Relaxed structures from a DFT study of these cases:
- bis(cyclopentadienyl)nickel adsorbed on a full inhibitor layer of (dimethylamino)trimethylsilane (bound by SiMe3(NMe2) + H* → SiC3H9* + C2H7N; 2.8 per nm²) on amorphous SiO2 with 4.1 OH per nm²
- the reaction O-H* + NiCp2 → O-Ni(C5H5)* + CpH (NiCp2 = bis(cyclopentadienyl)nickel) at a full inhibitor layer of (dimethylamino)trimethylsilane (bound by SiMe3(NMe2) + H* → SiC3H9* + C2H7N; 2.8 per nm²) on amorphous SiO2 with 4.1 OH per nm²
- the reaction O-[C3H9Si]* + NiCp2 → O-Ni(C5H5)* + [C3H9Si]C5H5 (NiCp2 = bis(cyclopentadienyl)nickel) at a full inhibitor layer of (dimethylamino)trimethylsilane (bound by SiMe3(NMe2) + H* → SiC3H9* + C2H7N; 2.8 per nm²) on amorphous SiO2 with 4.1 OH per nm²
- bis(cyclopentadienyl)nickel adsorbed on a full inhibitor layer of (dimethylamino)trimethylsilane (bound by SiMe3(NMe2) + H* → SiC3H9* + C2H7N; 2.8 per nm²), less one molecule per cell, on amorphous SiO2 with 4.1 OH per nm²
- the reaction O-H* + NiCp2 → O-Ni(C5H5)* + CpH (NiCp2 = bis(cyclopentadienyl)nickel) at a full inhibitor layer of (dimethylamino)trimethylsilane (bound by SiMe3(NMe2) + H* → SiC3H9* + C2H7N; 2.8 per nm²), less one molecule per cell, on amorphous SiO2 with 4.1 OH per nm²
- the reaction O-[C3H9Si]* + NiCp2 → O-Ni(C5H5)* + [C3H9Si]C5H5 (NiCp2 = bis(cyclopentadienyl)nickel) at a full inhibitor layer of (dimethylamino)trimethylsilane (bound by SiMe3(NMe2) + H* → SiC3H9* + C2H7N; 2.8 per nm²), less one molecule per cell, on amorphous SiO2 with 4.1 OH per nm²

They can include metastable forms and reference structures, such as a clean host or a free molecule. Learned potentials proposed many of the starting structures, and made any amorphous part.

A slab (C22H54NiO60Si33, net moment 2 μB), relaxed in r2SCAN+rVV10 with the first 34 atoms held:
170
Lattice="12.0481 0 0 -0.1842 12.0409 0 0 0 30" pbc="T T F"
H 6.495 8.504 6
H 1.397 2.37 6.221
H 5.891 4.253 6.189
H 11.44 11.547 6.236
O 0.269 11.591 6.618
O 0.771 2.226 6.933
O 8.161 3.645 7.092
H 10.633 4.226 7.212
Si 6.606 3.958 7.436
Si 6.571 8.685 7.449
Si 0.771 0.764 7.654
O 7.192 10.182 7.744
H 2.94 4.14 7.884
Si 9.444 3.98 8.027
O 5.941 2.668 8.148
O 7.549 7.546 8.092
O 5.076 8.57 8.086
O 2.237 0.405 8.21
O 6.488 5.182 8.481
O 9.145 0.083 8.704
O 11.695 0.874 8.784
O 9.067 5.368 8.81
O 3.884 10.753 8.875
O 9.703 2.679 8.951
Si 7.654 6.183 8.968
Si 7.948 10.878 9.001
Si 3.326 0.06 9.346
Si 10.2 1.178 9.301
Si 4.285 9.267 9.312
O 8.806 9.659 9.647
O 2.968 8.441 9.835
O 6.863 11.426 10.101
O 5.329 9.28 10.562
O 2.308 11.819 10.685
Si 3.005 4.301 9.328
O 2.997 5.895 9.467
O 4.467 1.166 9.662
Si 5.351 2.521 9.654
O 4.373 3.751 9.986
O 1.798 3.586 10.143
O 7.296 6.457 10.513
Si 2.838 7.023 10.583
O 6.542 2.647 10.749
O 10.334 1.102 10.909
Si 9.215 9.498 11.217
O 1.396 6.773 11.295
O 10.686 10.044 11.538
O 11.748 3.262 11.558
O 4.134 7.031 11.578
O 9.041 3.195 11.738
Si 1.316 3.309 11.666
O 9.022 7.977 11.695
Si 7.111 11.489 11.718
Si 10.448 2.378 11.917
Si 7.69 7.086 11.934
Si 4.981 8.391 11.908
Si 7.598 2.478 11.958
Si 2.006 0.287 12.135
O 7.896 0.894 12.067
O 8.198 10.38 12.096
O 1.994 1.922 12.212
O 0.312 11.858 12.39
O 6.422 7.961 12.518
O 1.733 4.564 12.635
Si 1.177 6.098 12.769
O 5.909 11.236 12.777
O 4.017 9.249 12.869
Si 11.383 10.669 12.861
O 8.022 5.97 13.034
O 2.745 11.594 13.254
O 10.675 1.896 13.43
O 7.047 2.901 13.421
O 11.744 6.043 13.435
O 0.216 9.432 13.43
O 1.934 7.199 13.704
O 10.324 11.358 13.903
Si 3.378 10.264 13.951
Si 1.143 8.478 14.365
Si 5.924 11.356 14.42
Si 10.176 0.813 14.52
H 4.158 3.527 14.615
Si 8.349 6.195 14.617
H 5.127 5.003 14.704
H 6.666 7.646 14.729
O 6.045 0.883 14.79
O 8.621 1.186 14.821
Si 7.215 1.99 14.768
H 1.549 2.194 14.785
O 9.728 7.047 14.751
Si 11.248 6.536 14.931
O 2.337 9.432 14.871
O 4.534 10.734 14.959
O 7.138 10.597 15.138
C 4.528 4.302 15.291
O 7.113 7.005 15.293
H 1.137 11.467 15.251
O 8.643 4.83 15.388
O 0.12 7.808 15.422
H 0.648 3.421 15.676
H 7.951 4.215 15.691
H 3.659 4.848 15.671
C 1.262 2.526 15.787
O 10.926 0.99 15.922
O 6.946 2.951 16.044
O 11.397 5.371 16.017
H 9.508 8.932 16.155
H 2.18 2.802 16.306
C 1.072 11.599 16.329
H 10.034 10.596 16.421
Si 0.364 1.142 16.644
Si 5.523 3.596 16.694
Si 7.599 10.407 16.742
H 0.549 10.732 16.738
H 2.094 11.589 16.717
C 9.353 9.819 16.769
H 4.321 1.433 16.931
H 6.362 8.269 17.015
H 8.423 0.709 17.346
H 10.038 2.962 17.3
H 2.841 8.994 17.296
H 6.579 5.728 17.404
H 6.695 0.438 17.609
C 4.603 2.254 17.595
Si 11.085 5.218 17.65
C 6.42 9.216 17.551
H 5.415 9.644 17.603
C 7.498 12.02 17.675
H 8.877 4.182 17.803
H 9.32 6.954 17.797
H 9.626 9.573 17.799
C 6.048 4.91 17.895
H 3.691 2.67 18.034
C 9.892 3.82 17.959
H 1.204 4.085 18.081
H 10.92 7.649 18.104
H 1.331 5.838 18.279
C 10.286 6.779 18.277
C 2.577 8.583 18.259
H 5.196 1.849 18.418
H 5.156 5.329 18.368
C 0.131 1.334 18.479
C 0.692 4.97 18.464
H 6.742 9.003 18.576
H 0.484 9.307 18.553
H 6.682 4.501 18.685
H 7.691 11.813 18.733
H 11.552 0.516 18.847
H 11.728 2.271 18.791
H 4.445 7.542 18.892
C 1.33 8.747 18.923
H 3.183 0.274 19.001
H 1.103 1.254 18.973
H 9.963 3.474 18.994
C 3.42 7.808 19.102
H 10.113 6.699 19.354
H 0.594 4.861 19.547
H 5.329 11.121 19.566
C 3.225 11.779 19.909
Ni 2.888 9.649 20.124
C 1.402 8.074 20.172
C 4.461 11.145 20.207
C 2.695 7.494 20.283
H 0.618 8.025 20.912
C 2.341 11.555 20.998
H 3.067 6.928 21.124
H 1.318 11.893 21.066
C 4.34 10.526 21.481
H 5.102 9.949 21.983
C 3.031 10.78 21.97
H 2.624 10.429 22.906

A slab (C22H54NiO60Si33, net moment 2 μB), relaxed in r2SCAN+rVV10 with the first 34 atoms held:
170
Lattice="12.0481 0 0 -0.1842 12.0409 0 0 0 30" pbc="T T F"
H 6.495 8.504 6
H 1.397 2.37 6.221
H 5.891 4.253 6.189
H 11.44 11.547 6.236
O 0.269 11.591 6.618
O 0.771 2.226 6.933
O 8.161 3.645 7.092
H 10.633 4.226 7.212
Si 6.606 3.958 7.436
Si 6.571 8.685 7.449
Si 0.771 0.764 7.654
O 7.192 10.182 7.744
H 2.94 4.14 7.884
Si 9.444 3.98 8.027
O 5.941 2.668 8.148
O 7.549 7.546 8.092
O 5.076 8.57 8.086
O 2.237 0.405 8.21
O 6.488 5.182 8.481
O 9.145 0.083 8.704
O 11.695 0.874 8.784
O 9.067 5.368 8.81
O 3.884 10.753 8.875
O 9.703 2.679 8.951
Si 7.654 6.183 8.968
Si 7.948 10.878 9.001
Si 3.326 0.06 9.346
Si 10.2 1.178 9.301
Si 4.285 9.267 9.312
O 8.806 9.659 9.647
O 2.968 8.441 9.835
O 6.863 11.426 10.101
O 5.329 9.28 10.562
O 2.308 11.819 10.685
Si 3.004 4.301 9.327
O 2.999 5.896 9.465
O 4.466 1.166 9.661
Si 5.35 2.521 9.654
O 4.372 3.751 9.985
O 1.797 3.589 10.142
O 7.299 6.454 10.515
Si 2.839 7.022 10.581
O 6.536 2.643 10.754
O 10.331 1.102 10.908
Si 9.215 9.498 11.218
O 1.395 6.776 11.289
O 10.681 10.053 11.544
O 11.743 3.262 11.552
O 4.134 7.03 11.579
O 9.034 3.196 11.733
Si 1.311 3.309 11.664
O 9.024 7.976 11.695
Si 7.11 11.486 11.718
Si 10.442 2.381 11.913
Si 7.691 7.086 11.935
Si 4.982 8.391 11.908
Si 7.595 2.473 11.96
Si 2.007 0.288 12.136
O 7.894 0.89 12.071
O 8.196 10.377 12.097
O 1.992 1.924 12.21
O 0.314 11.859 12.392
O 6.424 7.963 12.515
O 1.722 4.567 12.634
Si 1.169 6.102 12.761
O 5.907 11.228 12.775
O 4.017 9.247 12.869
Si 11.379 10.677 12.867
O 8.021 5.972 13.041
O 2.751 11.594 13.251
O 10.662 1.906 13.428
O 7.051 2.892 13.429
O 11.73 6.056 13.416
O 0.204 9.432 13.433
O 1.924 7.197 13.702
O 10.331 11.372 13.916
Si 3.375 10.262 13.951
Si 1.138 8.481 14.364
Si 5.927 11.335 14.418
Si 10.181 0.828 14.53
H 4.188 3.413 14.529
H 5.112 4.918 14.621
Si 8.334 6.214 14.626
H 1.551 2.233 14.74
O 6.057 0.86 14.794
O 8.622 1.178 14.839
Si 7.216 1.978 14.774
O 9.719 7.059 14.757
H 6.695 7.722 14.752
Si 11.239 6.541 14.915
O 2.334 9.429 14.867
O 4.535 10.723 14.96
O 7.134 10.548 15.124
C 4.51 4.213 15.201
H 0.992 11.407 15.22
O 7.101 7.034 15.289
O 8.614 4.86 15.423
O 0.119 7.802 15.422
H 3.612 4.742 15.533
H 0.675 3.452 15.666
H 7.923 4.233 15.703
C 1.283 2.549 15.753
O 10.932 1.044 15.925
O 6.932 2.94 16.049
O 11.393 5.366 15.992
H 9.654 9.126 16.124
H 2.213 2.808 16.26
C 1.05 11.608 16.289
H 10.021 10.81 16.522
Si 0.39 1.168 16.618
H 2.107 11.619 16.564
Si 5.48 3.57 16.652
Si 7.594 10.359 16.73
C 9.399 9.955 16.785
H 0.588 10.769 16.816
H 4.3 1.394 16.958
H 5.622 8.85 17.012
H 10.095 2.987 17.344
H 6.507 5.729 17.303
H 8.087 0.724 17.369
H 2.815 8.339 17.409
H 7.101 8.059 17.527
C 6.574 9.011 17.524
H 6.411 0.204 17.599
C 4.575 2.241 17.592
Si 11.097 5.262 17.629
C 7.27 11.932 17.679
C 5.945 4.943 17.811
H 9.296 6.954 17.751
H 9.658 9.664 17.807
H 8.918 4.183 17.871
H 10.874 7.718 17.935
H 3.658 2.654 18.022
C 9.946 3.846 18
H 4.271 10.508 18.026
H 1.269 4.224 18.068
H 5.03 5.4 18.201
H 1.328 5.981 18.23
C 10.286 6.838 18.2
C 2.582 9.059 18.178
H 5.185 1.872 18.42
C 0.723 5.093 18.439
C 0.221 1.385 18.457
C 3.353 10.207 18.505
H 6.344 9.283 18.557
H 6.525 4.582 18.664
H 7.469 11.74 18.738
H 11.55 0.66 18.849
H 11.968 2.377 18.781
H 1.189 1.152 18.912
H 10.059 3.509 19.034
C 1.451 9.033 19.04
H 0.685 8.275 19.06
H 10.156 6.829 19.286
H 0.635 4.998 19.525
C 2.702 10.887 19.568
H 5.605 7.224 19.735
C 1.526 10.163 19.899
H 3.056 11.783 20.055
Ni 3.258 8.874 20.212
H 3.329 5.975 20.433
C 4.936 7.522 20.526
H 0.827 10.412 20.682
C 3.733 6.863 20.894
H 5.89 9.379 21.318
C 5.083 8.664 21.359
C 3.137 7.596 21.956
C 3.972 8.709 22.244
H 2.205 7.36 22.445
H 3.787 9.464 22.992

A slab (C22H54NiO60Si33, net moment 2 μB), relaxed in r2SCAN+rVV10 with the first 34 atoms held:
170
Lattice="12.0481 0 0 -0.1842 12.0409 0 0 0 30" pbc="T T F"
H 6.495 8.504 6
H 1.397 2.37 6.221
H 5.891 4.253 6.189
H 11.44 11.547 6.236
O 0.269 11.591 6.618
O 0.771 2.226 6.933
O 8.161 3.645 7.092
H 10.633 4.226 7.212
Si 6.606 3.958 7.436
Si 6.571 8.685 7.449
Si 0.771 0.764 7.654
O 7.192 10.182 7.744
H 2.94 4.14 7.884
Si 9.444 3.98 8.027
O 5.941 2.668 8.148
O 7.549 7.546 8.092
O 5.076 8.57 8.086
O 2.237 0.405 8.21
O 6.488 5.182 8.481
O 9.145 0.083 8.704
O 11.695 0.874 8.784
O 9.067 5.368 8.81
O 3.884 10.753 8.875
O 9.703 2.679 8.951
Si 7.654 6.183 8.968
Si 7.948 10.878 9.001
Si 3.326 0.06 9.346
Si 10.2 1.178 9.301
Si 4.285 9.267 9.312
O 8.806 9.659 9.647
O 2.968 8.441 9.835
O 6.863 11.426 10.101
O 5.329 9.28 10.562
O 2.308 11.819 10.685
Si 3.004 4.301 9.328
O 2.996 5.896 9.465
O 4.466 1.167 9.663
Si 5.351 2.522 9.653
O 4.373 3.752 9.985
O 1.799 3.586 10.144
O 7.299 6.456 10.515
Si 2.838 7.022 10.582
O 6.542 2.649 10.747
O 10.334 1.103 10.909
Si 9.215 9.498 11.217
O 1.397 6.774 11.294
O 10.686 10.044 11.536
O 11.747 3.264 11.557
O 4.135 7.029 11.577
O 9.04 3.196 11.74
Si 1.315 3.309 11.668
O 9.022 7.977 11.698
Si 7.111 11.489 11.718
Si 10.447 2.38 11.917
Si 7.691 7.085 11.936
Si 4.982 8.39 11.907
Si 7.596 2.479 11.957
Si 2.005 0.287 12.135
O 7.893 0.895 12.065
O 8.2 10.382 12.096
O 1.993 1.923 12.215
O 0.311 11.859 12.388
O 6.422 7.96 12.519
O 1.733 4.564 12.636
Si 1.177 6.098 12.768
O 5.909 11.234 12.776
O 4.017 9.247 12.867
Si 11.383 10.67 12.859
O 8.022 5.97 13.039
O 2.746 11.592 13.252
O 10.675 1.896 13.43
O 7.041 2.902 13.419
O 11.744 6.045 13.433
O 0.217 9.433 13.428
O 1.934 7.199 13.704
Si 3.379 10.263 13.948
O 10.324 11.358 13.901
Si 1.143 8.479 14.364
Si 5.924 11.354 14.419
Si 10.171 0.812 14.516
H 4.179 3.501 14.622
Si 8.351 6.187 14.623
H 5.094 5.01 14.744
O 6.041 0.881 14.787
O 8.614 1.182 14.809
Si 7.211 1.989 14.764
H 1.507 2.189 14.826
O 9.729 7.041 14.757
H 6.668 7.639 14.751
Si 11.252 6.534 14.931
O 2.338 9.433 14.87
O 4.534 10.731 14.957
O 7.138 10.594 15.138
C 4.516 4.278 15.314
O 7.116 6.993 15.307
H 1.142 11.458 15.272
O 8.651 4.82 15.387
O 0.119 7.811 15.421
H 7.959 4.208 15.697
H 3.625 4.785 15.697
H 0.681 3.411 15.789
O 10.909 0.992 15.923
C 1.262 2.49 15.85
O 6.948 2.945 16.044
O 11.415 5.37 16.016
H 9.496 8.917 16.172
H 2.206 2.711 16.35
H 10.029 10.584 16.394
C 1.025 11.557 16.351
Si 0.335 1.108 16.675
Si 5.527 3.581 16.709
Si 7.599 10.411 16.743
H 0.464 10.687 16.702
C 9.351 9.817 16.768
H 2.024 11.513 16.792
H 4.349 1.402 16.974
H 6.484 8.226 17.13
H 8.459 0.701 17.344
H 10.1 2.966 17.32
H 2.737 9.083 17.293
H 6.589 5.711 17.413
H 6.718 0.48 17.549
H 5.387 9.574 17.466
C 4.626 2.236 17.625
C 6.419 9.225 17.56
Si 11.124 5.229 17.654
C 7.505 12.035 17.658
H 8.926 4.172 17.822
H 9.352 6.959 17.824
H 9.637 9.592 17.799
C 6.058 4.895 17.907
C 9.946 3.822 17.978
H 3.711 2.649 18.06
H 1.262 4.12 18.094
H 10.959 7.663 18.072
H 1.368 5.879 18.25
C 10.333 6.794 18.277
C 2.509 8.676 18.266
H 5.17 5.316 18.386
C 0.06 1.28 18.509
H 5.223 1.848 18.452
C 0.74 5.007 18.458
H 6.642 9.15 18.629
H 6.695 4.484 18.693
H 0.463 9.471 18.677
H 7.652 11.839 18.725
H 11.26 0.657 18.808
H 11.914 2.295 18.847
H 4.36 7.548 18.784
H 0.938 0.907 19.041
H 10.025 3.478 19.012
C 1.306 8.878 18.995
C 3.362 7.856 19.053
H 3.07 0.427 19.212
H 5.274 11.267 19.288
H 10.193 6.732 19.36
H 0.649 4.924 19.544
C 3.253 11.857 20.02
Ni 2.964 9.703 20.126
C 4.522 11.224 20.06
C 1.415 8.183 20.228
C 2.687 7.552 20.265
H 0.668 8.152 21.007
H 3.077 6.957 21.076
C 2.562 11.536 21.218
C 4.617 10.509 21.283
H 1.566 11.856 21.483
H 5.456 9.912 21.606
C 3.406 10.703 21.999
H 3.165 10.281 22.962

A slab (C12H44O60Si33), relaxed in r2SCAN+rVV10 with the first 34 atoms held:
149
Lattice="12.0481 0 0 -0.1842 12.0409 0 0 0 27.5" pbc="T T F"
H 6.495 8.504 6
H 1.397 2.37 6.221
H 5.891 4.253 6.189
H 11.44 11.547 6.235
O 0.269 11.591 6.618
O 0.771 2.226 6.933
O 8.161 3.645 7.092
H 10.633 4.226 7.212
Si 6.606 3.958 7.436
Si 6.571 8.685 7.449
Si 0.771 0.764 7.654
O 7.192 10.182 7.743
H 2.94 4.14 7.884
Si 9.444 3.98 8.027
O 5.941 2.668 8.148
O 7.549 7.546 8.092
O 5.076 8.57 8.086
O 2.237 0.405 8.21
O 6.488 5.182 8.481
O 9.145 0.083 8.704
O 11.695 0.874 8.784
O 9.067 5.368 8.81
O 3.884 10.753 8.875
O 9.703 2.679 8.951
Si 7.654 6.183 8.968
Si 7.948 10.878 9
Si 3.326 0.06 9.347
Si 10.2 1.178 9.301
Si 4.285 9.267 9.312
O 8.806 9.659 9.647
O 2.968 8.441 9.835
O 6.863 11.426 10.101
O 5.329 9.28 10.562
O 2.308 11.819 10.685
Si 3.006 4.3 9.327
O 3.005 5.895 9.462
O 4.468 1.165 9.662
Si 5.352 2.521 9.654
O 4.372 3.749 9.987
O 1.797 3.589 10.142
O 7.298 6.454 10.515
Si 2.841 7.021 10.578
O 6.543 2.648 10.748
O 10.333 1.102 10.909
Si 9.211 9.497 11.218
O 1.397 6.771 11.283
O 10.682 10.043 11.541
O 11.747 3.26 11.559
O 4.133 7.031 11.579
O 9.042 3.196 11.739
Si 1.315 3.308 11.665
O 9.019 7.976 11.698
Si 7.109 11.49 11.718
Si 10.447 2.377 11.919
Si 7.688 7.084 11.938
Si 4.98 8.392 11.908
Si 7.598 2.48 11.958
Si 2 0.286 12.134
O 7.894 0.895 12.068
O 8.195 10.38 12.097
O 1.993 1.922 12.21
O 0.304 11.862 12.382
O 6.42 7.961 12.519
O 1.733 4.564 12.634
Si 1.177 6.098 12.757
O 5.904 11.239 12.773
O 4.017 9.251 12.867
Si 11.38 10.672 12.86
O 8.017 5.971 13.045
O 2.731 11.589 13.255
O 10.672 1.895 13.433
O 7.047 2.906 13.421
O 11.74 6.048 13.416
O 0.219 9.437 13.427
O 1.932 7.197 13.694
O 10.326 11.36 13.908
Si 3.373 10.263 13.95
Si 1.146 8.479 14.358
Si 5.915 11.362 14.416
Si 10.172 0.813 14.524
H 4.199 3.5 14.609
Si 8.347 6.2 14.627
H 1.528 2.098 14.749
H 5.101 5.015 14.737
H 6.683 7.674 14.743
O 6.039 0.89 14.782
O 8.615 1.184 14.818
Si 7.213 1.992 14.766
O 9.733 7.041 14.754
Si 11.254 6.532 14.915
O 2.34 9.425 14.872
O 4.525 10.745 14.954
O 7.124 10.598 15.138
C 4.524 4.28 15.303
O 7.123 7.026 15.305
H 0.994 11.294 15.33
O 8.64 4.841 15.408
O 0.124 7.803 15.413
H 0.724 3.358 15.681
H 7.952 4.217 15.703
H 3.626 4.781 15.676
C 1.296 2.431 15.765
O 10.911 0.996 15.932
O 6.949 2.949 16.047
O 11.428 5.362 15.994
H 2.247 2.656 16.249
H 9.429 8.879 16.193
H 9.984 10.539 16.393
C 0.986 11.505 16.397
Si 0.355 1.098 16.653
Si 5.529 3.59 16.706
H 2.024 11.487 16.736
C 9.298 9.785 16.782
Si 7.557 10.407 16.751
H 0.454 10.687 16.891
H 4.362 1.41 16.978
H 6.309 8.276 17.096
H 10.102 2.992 17.341
H 8.445 0.689 17.368
H 6.627 5.707 17.387
H 6.697 0.483 17.546
H 5.332 9.684 17.537
C 4.622 2.25 17.626
Si 11.178 5.233 17.636
C 6.338 9.258 17.565
C 7.478 12.031 17.666
H 8.963 4.231 17.846
H 9.592 9.571 17.812
C 6.071 4.914 17.89
H 9.473 7.019 17.853
H 3.697 2.655 18.046
C 9.975 3.857 17.994
H 1.335 4.118 17.972
H 11.096 7.677 18.089
H 1.431 5.864 18.211
C 10.453 6.818 18.29
C 0.815 4.979 18.395
H 5.195 5.374 18.355
C 0.156 1.358 18.485
H 5.217 1.873 18.461
H 6.611 9.12 18.615
H 6.692 4.501 18.688
H 7.603 11.825 18.734
H 11.957 2.373 18.784
H 11.427 0.692 18.869
H 1.094 1.082 18.975
H 10.059 3.52 19.03
H 10.32 6.743 19.373
H 0.75 4.836 19.476

A slab (C12H44O60Si33), relaxed in r2SCAN+rVV10 with the first 34 atoms held:
149
Lattice="12.0481 0 0 -0.1842 12.0409 0 0 0 27.5" pbc="T T F"
H 6.495 8.504 6
H 1.397 2.37 6.221
H 5.891 4.253 6.189
H 11.44 11.547 6.235
O 0.269 11.591 6.618
O 0.771 2.226 6.933
O 8.161 3.645 7.092
H 10.633 4.226 7.212
Si 6.606 3.958 7.436
Si 6.571 8.685 7.449
Si 0.771 0.764 7.654
O 7.192 10.182 7.743
H 2.94 4.14 7.884
Si 9.444 3.98 8.027
O 5.941 2.668 8.148
O 7.549 7.546 8.092
O 5.076 8.57 8.086
O 2.237 0.405 8.21
O 6.488 5.182 8.481
O 9.145 0.083 8.704
O 11.695 0.874 8.784
O 9.067 5.368 8.81
O 3.884 10.753 8.875
O 9.703 2.679 8.951
Si 7.654 6.183 8.968
Si 7.948 10.878 9
Si 3.326 0.06 9.347
Si 10.2 1.178 9.301
Si 4.285 9.267 9.312
O 8.806 9.659 9.647
O 2.968 8.441 9.835
O 6.863 11.426 10.101
O 5.329 9.28 10.562
O 2.308 11.819 10.685
Si 3.007 4.303 9.328
O 3.005 5.897 9.47
O 4.466 1.166 9.661
Si 5.352 2.519 9.653
O 4.372 3.747 9.988
O 1.794 3.596 10.142
O 7.319 6.467 10.515
Si 2.843 7.026 10.585
O 6.546 2.637 10.744
O 10.342 1.093 10.908
Si 9.193 9.503 11.226
O 1.396 6.773 11.292
O 10.658 10.074 11.537
O 11.75 3.263 11.572
O 4.127 7.038 11.59
O 9.045 3.195 11.734
Si 1.323 3.314 11.667
O 9.029 7.984 11.727
Si 7.1 11.507 11.714
Si 10.448 2.369 11.903
Si 4.995 8.389 11.918
Si 7.594 2.478 11.961
Si 7.7 7.081 11.955
Si 2 0.296 12.13
O 7.922 0.899 12.067
O 8.16 10.375 12.098
O 2.005 1.932 12.211
O 0.291 11.902 12.367
O 6.427 7.938 12.518
O 1.741 4.569 12.639
O 5.859 11.318 12.734
Si 1.186 6.103 12.766
Si 11.367 10.711 12.844
O 4.035 9.262 12.874
O 8.058 5.922 12.998
O 2.716 11.592 13.254
O 10.655 1.932 13.442
O 7.022 2.914 13.41
O 11.756 6.02 13.448
O 0.222 9.483 13.405
O 1.911 7.223 13.702
Si 3.384 10.277 13.948
O 10.311 11.396 13.892
H 10.044 3.876 14.135
Si 1.134 8.522 14.344
Si 5.911 11.409 14.38
Si 10.147 0.834 14.533
Si 8.629 5.655 14.487
O 9.289 4.181 14.644
H 4.078 3.485 14.724
O 6.057 0.921 14.8
O 8.603 1.219 14.849
Si 7.212 2.055 14.794
O 9.724 6.812 14.849
H 1.552 1.998 14.851
O 2.338 9.449 14.869
O 4.529 10.789 14.946
H 4.893 5.022 15.036
Si 11.31 6.517 14.961
O 7.148 10.605 14.997
O 0.077 7.871 15.386
C 4.357 4.195 15.507
H 0.974 11.232 15.453
O 7.453 5.697 15.589
H 0.798 3.299 15.769
O 10.898 1.007 15.932
C 1.32 2.345 15.863
H 3.432 4.594 15.932
H 7.253 4.791 15.878
H 9.684 9.089 15.919
O 6.885 3 16.069
O 11.64 5.394 16.059
H 6.709 7.792 16.281
H 2.273 2.525 16.36
H 9.902 10.749 16.487
C 0.904 11.436 16.52
C 9.345 9.826 16.647
Si 7.52 10.128 16.554
Si 0.303 1.053 16.725
Si 5.418 3.403 16.814
H 4.359 1.141 16.874
H 5.446 8.858 16.913
H 1.92 11.391 16.919
C 6.513 8.622 16.961
H 0.32 10.632 16.973
H 10.029 3.132 17.29
H 7.75 0.4 17.488
H 8.977 4.515 17.539
C 4.614 1.919 17.595
H 9.601 9.459 17.644
Si 11.294 5.258 17.686
C 7.061 11.501 17.728
H 5.985 11.676 17.714
H 6.255 5.542 17.794
C 9.9 4.04 17.879
H 9.771 7.188 17.857
H 6.733 8.276 17.975
H 3.697 2.241 18.098
H 1.281 3.88 18.118
C 5.856 4.599 18.17
H 11.436 7.701 18.155
C 10.712 6.904 18.333
H 5.266 1.488 18.358
H 1.564 5.6 18.397
C -0.01 1.333 18.538
C 0.841 4.789 18.526
H 11.596 2.293 18.786
H 6.59 4.159 18.849
H 4.96 4.827 18.754
H 7.336 11.226 18.75
H 11.371 0.548 18.905
H 9.757 3.758 18.926
H 0.932 1.242 19.087
H 10.532 6.843 19.41
H 0.696 4.641 19.599
